{"compound": "BeMgO4Zn2", "space_group": "#156", "method": "r2SCAN", "static dielectric constant": 18.9}
{"compound": "AgCu3Rh", "space_group": "#8", "method": "MACE-MPA-0 (machine-learned potential)", "E_f [eV atom⁻¹]": 0.11}
{"compound": "Mg2N4SiSn", "space_group": "#121", "system": "at 15 GPa", "method": "r2SCAN", "remark": "without LO-TO splitting", "highest-frequency Γ mode without LO–TO splitting [cm⁻¹]": 869}
{"compound": "BaRb2Sn2Te4", "space_group": "#12", "method": "MACE-MPA-0 (machine-learned potential)", "average volume per atom [A^3/atom]": 41.8}
{"compound": "Ir5Pt", "space_group": "#65", "system": "+1% biaxial strain in the (001) plane", "method": "PBEsol", "electronic DOS in a window of about ±0.2 eV centered on the Fermi energy [states/eV per atom]": 1.014, "E_strained − E_unstrained [meV/atom]": 5.462, "mean in-plane stress σ∥ (positive = tensile) [GPa]": 5.953}
{"compound": "AsMgScY2", "space_group": "#123", "method": "SCAN+rVV10", "E_f [eV atom⁻¹]": -0.46}
{"compound": "Co5NiAl2", "space_group": "I4/mmm", "method": "PBEsol", "K0 [GPa]": 205}
{"compound": "Hf2OSi", "space_group": "#194", "system": "+1.5% biaxial strain in the (0001) plane", "method": "r2SCAN", "strain along the (0001) plane normal [%]": -1.493}
{"compound": "Cs2F6PRb", "space_group": "#225", "method": "HSE06", "average volume per atom [A^3/atom]": 20.6}
{"compound": "AgCdAsO4", "space_group": "I-4", "system": "on the lattice of AgZnAsO4", "method": "HSE06", "average distance from each atom to its closest neighbor [Å]": 1.855, "average nearest-neighbor distance at the 4-coordinate Cd site [Å]": 2.158}
{"compound": "D1a Ni4W", "system": "-1.2% uniaxial strain along [110]", "method": "HSE06", "electronic DOS in a window of about ±0.2 eV centered on the Fermi energy [states/eV per atom]": 0.523, "E_strained − E_unstrained [meV/atom]": 1.247, "axial stress under uniaxial loading (tensile positive) [GPa]": -2.872}
{"compound": "CoGa3Ni2", "space_group": "#123", "system": "at 8 GPa", "method": "r2SCAN", "average volume per atom [A^3/atom]": 11.3}